Simulation summary

Calculations on a-SiO2/(La,Cs)O_x/a-HfO2 (La:Cs = 75:25 in the interlayer) with r²SCAN (remark: a learned potential made the glass) yield a V_th shift of -0.887 V, an increase in stack thickness of 3.19 Å and an energy per cation relative to the crystalline oxide of -0.824 eV. With r²SCAN, we obtain for a-SiO2/(La,Ba)O_x/a-HfO2 (La:Ba = 75:25 in the interlayer) (remark: a learned potential made the glass) a V_th shift of -0.888 V, an increase in stack thickness of 2.96 Å and an energy per cation relative to the crystalline oxide of -0.771 eV. With r²SCAN, we obtain for a-SiO2/(Ti,Li)O_x/a-HfO2 (Ti:Li = 75:25 in the interlayer) (remark: a learned potential made the glass) a V_th shift of -0.454 V, an increase in stack thickness of 2.07 Å and an energy per cation relative to the crystalline oxide of -0.044 eV. Calculations on a-SiO2/(Ta,Rb)O_x/a-HfO2 (Ta:Rb = 75:25 in the interlayer) with r²SCAN (remark: a learned potential made the glass) yield a V_th shift of -0.812 V, an increase in stack thickness of 3.21 Å and an energy per cation relative to the crystalline oxide of -0.549 eV. Calculations on a-SiO2/(Ti,Ra)O_x/a-HfO2 (Ti:Ra = 75:25 in the interlayer) with r²SCAN (remark: a learned potential made the glass) yield a V_th shift of -0.481 V, an increase in stack thickness of 2.78 Å and an energy per cation relative to the crystalline oxide of -0.500 eV. Calculations on a-SiO2/(Dy,Y)O_x/a-HfO2 (Dy:Y = 75:25 in the interlayer) with r²SCAN (remark: a learned potential made the glass) yield a V_th shift of -0.321 V, an increase in stack thickness of 2.53 Å and an energy per cation relative to the crystalline oxide of -0.044 eV. Calculations on a-SiO2/(Be,Ti)O_x/a-HfO2 (Be:Ti = 50:50 in the interlayer) with r²SCAN (remark: a learned potential made the glass) yield a V_th shift of 0.081 V, an increase in stack thickness of 1.77 Å and an energy per cation relative to the crystalline oxide of 0.299 eV. Calculations on a-SiO2/(Ga,Ge)O_x/a-HfO2 (Ga:Ge = 75:25 in the interlayer) with r²SCAN (remark: a learned potential made the glass) yield a V_th shift of 0.175 V, an increase in stack thickness of 2.20 Å and an energy per cation relative to the crystalline oxide of 0.315 eV. With r²SCAN, we obtain for a-SiO2/(Ra,Ce)O_x/a-HfO2 (Ra:Ce = 75:25 in the interlayer) (remark: a learned potential made the glass) a V_th shift of -0.999 V, an increase in stack thickness of 3.56 Å and an energy per cation relative to the crystalline oxide of -0.898 eV. With r²SCAN, we obtain for a-SiO2/(Al,La)O_x/a-HfO2 (Al:La = 75:25 in the interlayer) (remark: a learned potential made the glass) a V_th shift of -0.220 V, an increase in stack thickness of 2.21 Å and an energy per cation relative to the crystalline oxide of 0.110 eV. With r²SCAN, we obtain for a-SiO2/(Sn,B)O_x/a-HfO2 (Sn:B = 75:25 in the interlayer) (remark: a learned potential made the glass) a V_th shift of -0.077 V, an increase in stack thickness of 2.62 Å and an energy per cation relative to the crystalline oxide of 0.686 eV. With r²SCAN, we obtain for a-SiO2/(Ag,C)O_x/a-HfO2 (Ag:C = 75:25 in the interlayer) (remark: a learned potential made the glass) a V_th shift of -0.906 V, an increase in stack thickness of 2.37 Å and an energy per cation relative to the crystalline oxide of -0.076 eV. Calculations on a-SiO2/(Sc,Na)O_x/a-HfO2 (Sc:Na = 75:25 in the interlayer) with r²SCAN (remark: a learned potential made the glass) yield a V_th shift of -0.631 V, an increase in stack thickness of 1.94 Å and an energy per cation relative to the crystalline oxide of -0.210 eV. With r²SCAN, we obtain for amorphous SiO2/HfO2 with an oxide layer of 50% W and 50% Yb (remark: a learned potential made the glass) a V_th shift of 0.062 V, an increase in stack thickness of 3.41 Å and an energy per cation relative to the crystalline oxide of 0.032 eV. With r²SCAN, we obtain for amorphous SiO2/HfO2 with a dipole layer of Ti oxide (remark: a learned potential made the glass) a V_th shift of -0.029 V, an increase in stack thickness of 2.49 Å and an energy per cation relative to the crystalline oxide of 0.150 eV. With r²SCAN, we obtain for amorphous SiO2/HfO2 with an oxide layer of 75% Ta and 25% Mg (remark: a learned potential made the glass) a V_th shift of -0.148 V, an increase in stack thickness of 2.89 Å and an energy per cation relative to the crystalline oxide of 0.144 eV. Calculations on a-SiO2/(Ge,Nb)O_x/a-HfO2 (Ge:Nb = 75:25 in the interlayer) with r²SCAN (remark: a learned potential made the glass) yield a V_th shift of -0.084 V, an increase in stack thickness of 2.88 Å and an energy per cation relative to the crystalline oxide of 0.267 eV. Calculations on amorphous SiO2/HfO2 with an oxide layer of 50% Cs and 50% Zr with r²SCAN (remark: a learned potential made the glass) yield a V_th shift of -1.26 V, an increase in stack thickness of 3.27 Å and an energy per cation relative to the crystalline oxide of -0.776 eV. With r²SCAN, we obtain for a-SiO2/(In,Zr)O_x/a-HfO2 (In:Zr = 75:25 in the interlayer) (remark: a learned potential made the glass) a V_th shift of -0.150 V, an increase in stack thickness of 2.44 Å and an energy per cation relative to the crystalline oxide of 0.423 eV. Calculations on amorphous SiO2/HfO2 with a dipole layer of Sr oxide with r²SCAN (remark: a learned potential made the glass) yield a V_th shift of -1.19 V, an increase in stack thickness of 2.49 Å and an energy per cation relative to the crystalline oxide of -1.09 eV. Calculations on a-SiO2/(Nb,Sm)O_x/a-HfO2 (Nb:Sm = 75:25 in the interlayer) with r²SCAN (remark: a learned potential made the glass) yield a V_th shift of -0.210 V, an increase in stack thickness of 3.24 Å and an energy per cation relative to the crystalline oxide of -0.147 eV. With r²SCAN, we obtain for a-SiO2/(Na,V)O_x/a-HfO2 (Na:V = 50:50 in the interlayer) (remark: a learned potential made the glass) a V_th shift of -1.17 V, an increase in stack thickness of 2.62 Å and an energy per cation relative to the crystalline oxide of -0.972 eV. With r²SCAN, we obtain for amorphous SiO2/HfO2 with an oxide layer of 50% Ge and 50% Mg (remark: a learned potential made the glass) a V_th shift of -0.179 V, an increase in stack thickness of 2.05 Å and an energy per cation relative to the crystalline oxide of 0.185 eV. With r²SCAN, we obtain for amorphous SiO2/HfO2 with an oxide layer of 75% La and 25% P (remark: a learned potential made the glass) a V_th shift of -0.515 V, an increase in stack thickness of 3.16 Å and an energy per cation relative to the crystalline oxide of -0.787 eV. Calculations on amorphous SiO2/HfO2 with an oxide layer of 75% In and 25% Sc with r²SCAN (remark: a learned potential made the glass) yield a V_th shift of -0.128 V, an increase in stack thickness of 2.32 Å and an energy per cation relative to the crystalline oxide of 0.378 eV. With r²SCAN, we obtain for a-SiO2/(Nb,Ac)O_x/a-HfO2 (Nb:Ac = 75:25 in the interlayer) (remark: a learned potential made the glass) a V_th shift of -0.181 V, an increase in stack thickness of 3.36 Å and an energy per cation relative to the crystalline oxide of -0.333 eV.